DFT results

Sc₄MgCu [P4/mmm]; DFT-r2SCAN; interband ε2 (0.5 eV): 72; interband ε2 (0.75 eV): 45; interband ε2 (1 eV): 28; interband ε2 (1.25 eV): 23; interband ε2 (1.5 eV): 18; interband ε2 (2 eV): 16